formula, space group, case, theory, remark, result
AgCu₂Zn₃(110), P4/mmm, d_slab = 8.0 Å, N12, doubtful: it includes the strain energy of another functional's geometry, E_surf 1.27 J m⁻²
NbVRu₂, P4/mmm, -, DFT-PBEsol, -, Debye temperature from elastic constants 403.7 K
ZrTa₂WC₄, -, "(112̄0) surface slab, thickness of about 8 Å, with substitution of the outermost Ta by Hf", DFT-HSE06, -, vacuum work function 3.34 eV
Ni₂AuZn, Pmmn, -, DFT-r2SCAN, -, average volume per atom 12.8 Å³/atom
Ir₃Se₂Te₄(110), C2/m, d_slab = 7.7 Å, DFT-r2SCAN, -, average nearest-neighbor distance ⟨dNN⟩ 2.484 Å; geometric slab thickness excluding atomic radii 7.333 Å; minimum atomic pair distance r_min 2.332 Å
Al₅PSb₂As₂, Cm, -, DFT-PBEsol, -, electron band mass 0.34 m_e
Sn2NiF6, P-3, -, DFT-r2SCAN, -, heat of formation -2.26 eV per atom
LaTe₂S, -, "neutral La-site vacancy (V_La) in a sheet, cell size N_atoms = 32", DFT-PBEsol, doubtful, vacuum work function 5.15 eV